Simulation summary

| compound | space group | case | functional | remark | result |
|---|---|---|---|---|---|
| dissociation of adsorbed RhCl(CO)$_{2}$ into adsorbed Rh(CO)$_{2}$ and Cl on Al/Rh-terminated RhAl(110) with 11.9 preadsorbed H atoms per nm² | - | surface cell area 1.01 nm² | harmonic transition-state theory on optB88-vdW//rev-vdW-DF2 | the same calculation in rev-vdW-DF2 missed its lab check on clean surfaces' barriers; the barrier may be too high, as the path starts above the reactants' lowest state; the saddle has no imaginary mode on a rigid slab; may be too fast, as any rise to the separated fragments isn't counted | log10 of the forward rate constant in s⁻¹ at 200 °C 6.3; log10 of the forward rate constant in s⁻¹ at 300 °C 7.6; log10 of the forward rate constant in s⁻¹ at 400 °C 8.4; base-10 logarithm of the reaction probability per incident gas molecule at 300 °C, if not blocked by the layer 0.0 |
| NiCp(NO) adsorbed on Ni-terminated δ-Ni2Si(100) (axes b < a < c) precovered with 4.8 I per nm² | - | surface cell area 1.05 nm² | rev-vdW-DF2 | - | Bader charge on the adsorbate (net) -0.13 e; Δφ on adsorption -0.16 eV; maximum harmonic vibrational wavenumber of the adsorbate 3138 cm⁻¹ |
| 4H-SiC | P63mc | Al on Si's site next to interstitial F, on the hexagonal site of Si, net spin 0 μB at charge 0 and 1 μB at charge -1, in a metastable form at charge 0 | HSE | one charge is never the lowest (negative U); such values missed their lab check | lattice relaxation energy in charge state 0, starting from the relaxed structure of charge state -1 1.96 eV |
| AuAl$_{2}$ (purple gold) | Fm-3m, cubic | unsupported (111) film with a thickness of 1.04 nm, made, atomic layers: 9, termination: Al on Au (both faces), unrelaxed first interlayer spacing: 0.87 Å, temperature: 300 K, current direction: [10-1] | RPBE on rescaled r²SCAN geometries | not checked against measurements | ballistic conductance per unit width 9.28 G₀/nm; G$_{ballistic}$/A 0.682 ×10¹⁵ S/m²; ballistic G/A as a fraction of the bulk value 0.976; conductivity normalised by its bulk value at the same constant τ 0.638 |
| the reaction Ni(Me-amd)* + H* → Ni* + HMe-amd* on Al-terminated Ni2Al3(10-11) | - | HMe-amd: N,N'-dimethylacetamidine, Me-amd: N,N'-dimethylacetamidinate | r²SCAN+rVV10//rev-vdW-DF2 | this method puts whole depositions too far uphill | energy of reaction with all species adsorbed separately 0.41 eV |
| gaseous HfCl4(PH3) | - | name: tetrachloro(phosphine)hafnium | binary-encounter-Bethe (BEB) theory on G0W0 levels//ωB97X-D3(BJ) | not checked against measurements | peak electron-impact total ionization cross section (TICS) 22.6 Å²; electron energy E$_{max}$ at peak ionization cross section 66 eV |
| amorphous InGaZnO_x (In/Ga/Zn molar ratio 2/3/1) | - | O atom (of a hydroxyl; neighbours Ga at 1.86 Å (which has 4 O), In at 2.11 Å (6 O); H at 1.023 Å; 1.02 Å from the defect) at interstitial H (charge +1; as a hydroxyl; nearest metals Ga at 2.3 Å, In at 2.6 Å, In at 2.7 Å, In at 2.9 Å and In at 2.9 Å) | r²SCAN | not checked against measurements; a learned potential made the glass; without the cell's charged background, about 0.2 eV higher per unit of positive charge; with the core hole its sign may differ | initial-state O 1s core-level binding energy shift relative to the O average in the defect-free film 0.37 eV; initial-state O 1s core-level shift (CLS) from the same atom's binding energy in the pristine structure 0.39 eV |
| an extra Ni atom in amorphous SiOCN with 11% H | - | charge 0, mean over cells | PBEsol on r²SCAN geometries | not checked against measurements; the glass is a bond-switching model; a lower path may be missing | barrier for 10 Å migration out of its deepest site 2.43 eV |
| bare Mo(110) | - | surface Mo atom (bonded to 10 Mo, and to 2 C and Co of the adsorbate; 0.1 Å below the adsorbate-free surface's top heavy atom; one of 2 alike) beside the adsorbed product of the step CCTBA → CO* + C11H10Co2O5* (CCTBA dissociates at its Co-C bond), coverage 0.89 per nm² | r²SCAN ΔSCF on r²SCAN+rVV10 geometries | its lab check passed, but had no case like this; the product may have lower forms | E$_{B}$(Mo 3d5/2) (E$_{F}$ = 0, calibrated to one experimental line) 227.66 eV; Mo 3d5/2 CLS relative to the substrate component -0.23 eV; initial-state term of ΔE$_{B}$(Mo 3d5/2) relative to the substrate line -0.24 eV; Mo 3d5/2 final-state shift vs. the substrate line 0.01 eV |
| CHCHCCHCCH(ads) → CHCHCCHCC(ads) + H(ads) on the Ir(100) surface | - | - | harmonic transition-state theory on r²SCAN+rVV10//rev-vdW-DF2 | the same calculation in rev-vdW-DF2 missed its lab check on barriers | log10 of the forward rate constant in s⁻¹ at 200 °C 4.7; log10 of the forward rate constant in s⁻¹ at 300 °C 6.2; log10 of the forward rate constant in s⁻¹ at 400 °C 7.3; lg(k$_{rev}$/s⁻¹) at 300 °C, site-normalised, unit coverages 5.5 |
| H_i near SiO$_{2}$/4H-SiC on the polar (0001) and (0001̄) faces (model 3) | - | 1.4 Å into the amorphous SiO2 from interface 1, the Si face, (0001), of 4H-SiC against SiO2, bonded to 1 C at charge +1, bonded to 1 C at charge -1, Fermi level at the VBM of 4H-SiC, against H2 molecules | HISS | one site in one model; its rebonding leaves an atom further out short of a bond; not checked against measurements | ΔE$_{f}$, charge state +1 -2.43 eV; ΔE$_{f}$, charge state 0 -0.40 eV |
| low-density a-InGaZnO$_{4}$ (ρ = 4.75 g/cm³) | - | H atom (neighbours Ga at 1.61 Å (which has 3 O), Zn at 1.95 Å (3 O); nearest O at 2.56 and 2.61 Å) at an O vacancy holding two H (charge 0; as two H on metals; the missing O was bonded to 2 In, 1 Ga and 1 Zn; nearest metals In at 2.0 Å, Ga at 2.3 Å, Zn at 2.6 Å, In at 2.6 Å and Zn at 3.5 Å) | HSE06 on r²SCAN geometries | such values missed their lab check, which had only other elements; a learned potential made the glass; includes a lasting rearrangement of the glass | C_Q (e²qQ/h) of ²H 0.067 MHz; electric field gradient asymmetry parameter 0.20 |
| HfZrO4 | Pc | Mn on Hf's site, polar orthorhombic phase, Hf and Zr in alternate (001) planes, charge +1, spin 2, about C1 symmetry, nucleus: Hf with 7 O at 2.02 to 2.35 Å, 3.32 Å from the atom with the most spin | PBEsol on HSE06 geometries | hardly checked against measurements for such a metal; a state with opposed spins is lower; the ground state is unsure; the isotropic part lacks core polarization | ¹⁷⁷Hf Fermi contact hyperfine interaction 3.02 MHz; ¹⁷⁷Hf anisotropic hyperfine parameter b (A∥ = a + 2b) 0.31 MHz |
| (2×1) Si$_{0.5}$Ge$_{0.5}$(100) with one chlorine atom chemisorbed on each atom of the surface dimers | - | etch step (*Ge)(*Si)SiCl2 + HCl(g) → (*Ge)SiCl3 + *SiH (HCl breaking the Si-Si back bond; once the site has reacted with 1 HCl), 1.22 nm² surface cell | RPBE//r²SCAN+rVV10 | not checked against measurements; includes the strain of a crowded layer; one random arrangement of the alloy; other bonds change too | reaction energy ΔE$_{r}$ (product relative to isolated reactants) -0.03 eV |
| Ir atom added to borophosphosilicate glass (3 B : 2 P : 14 Si) | - | charge: 0, configurational average over supercells | r²SCAN+rVV10 on r²SCAN geometries | not checked against measurements; the glass is a bond-switching model | barrier for 10 Å migration out of its deepest site 2.55 eV |
| wurtzite GaN with 16.7% Mg and 16.7% Sn on the cation sublattice | - | fully relaxed Ga$_{32}$Mg$_{8}$Sn$_{8}$N$_{48}$ supercell, one special quasi-random structure | DFT-LDA | not checked against measurements | piezoelectric coupling coefficient k$_{t}$^2 3.7 % |